Formula	Theory	Remark	Result
GaN with a Mg₀.₉Nb₀.₁O₁.₁₅ overlayer	DFT-r2SCAN	a learned potential made the glass	insulator density 3.254 g/cm³; insulator's optical permittivity 3.134
amorphous Tm2O3 on Ge	DFT-r2SCAN	a learned potential made the glass; this method failed its lab check	insulator density 8.942 g/cm³; insulator's optical permittivity 3.737
4H-SiC with a PrYO₃ overlayer	DFT-r2SCAN	a learned potential made the glass	insulator density 5.571 g/cm³; insulator's optical permittivity 3.920
GaN with an Y₀.₈Ca₀.₂O₁.₄ overlayer	DFT-r2SCAN	a learned potential made the glass	insulator density 4.429 g/cm³; insulator's optical permittivity 3.618
GaN with a Zr₀.₆Hf₀.₄O₁.₂₂N₀.₅₂ overlayer	DFT-r2SCAN	a learned potential made the glass	insulator density 7.056 g/cm³; insulator's optical permittivity 5.523
GaN with a Sn₀.₆Hf₀.₄O₁.₄₅N₀.₃₆ overlayer	DFT-r2SCAN	a learned potential made the glass	insulator density 7.338 g/cm³
Si₃Ge with a Ta₀.₉Hf₀.₁O₂.₄₅ overlayer	DFT-r2SCAN	a learned potential made the glass; this method failed its lab check	insulator density 7.038 g/cm³; insulator's optical permittivity 3.941
GaN with a SiₓHf₁₋ₓO₂ (x = 0.7) overlayer	DFT-r2SCAN	a learned potential made the glass	insulator density 3.711 g/cm³; insulator's optical permittivity 2.463
1L WS₂ with a Mg₀.₅Y₀.₅O₀.₉₁N₀.₂₃ overlayer	DFT-r2SCAN	a learned potential made the glass; this method failed its lab check	insulator density 4.168 g/cm³; insulator's optical permittivity 3.978
Ga₂AsSb with a Lu₂O₃ overlayer	DFT-r2SCAN	a learned potential made the glass; this method failed its lab check	insulator density 9.266 g/cm³; insulator's optical permittivity 3.665
3C-SiC with a Hf₀.₉P₀.₁O₂.₀₅ overlayer	DFT-r2SCAN	a learned potential made the glass; this method failed its lab check	insulator density 7.890 g/cm³; insulator's optical permittivity 3.759
Si with a GeSiO₄ overlayer	DFT-r2SCAN	a learned potential made the glass; this method failed its lab check	insulator density 2.996 g/cm³; insulator's optical permittivity 2.359
4H-SiC with a Ta₀.₇Lu₀.₃O₂.₂ overlayer	DFT-r2SCAN	a learned potential made the glass	insulator density 7.775 g/cm³; insulator's optical permittivity 3.894
4H-SiC with a Ti₀.₆Mg₀.₄O₁.₆ overlayer	DFT-r2SCAN	a learned potential made the glass	insulator density 3.308 g/cm³; insulator's optical permittivity 4.032
4H-SiC with a Zr₀.₇Nb₀.₃O₂.₁₅ overlayer	DFT-r2SCAN	a learned potential made the glass	insulator density 4.840 g/cm³; insulator's optical permittivity 4.393
amorphous Al0.6Sn0.4O1.03N0.44 on GaN	DFT-r2SCAN	a learned potential made the glass	insulator density 4.491 g/cm³